First-principles data

With B2GP-PLYP-D3(BJ)//ωB97X-D3(BJ), we obtain for gaseous ReCl4 (name: rhenium tetrachloride) (remark: not checked against measurements) a vertical IP of 8.58 eV, an adiabatic ionization potential of 8.06 eV, an EA_v of 2.56 eV, an adiabatic electron affinity E_ea of 3.44 eV and a negative-ion vertical detachment energy of 4.30 eV.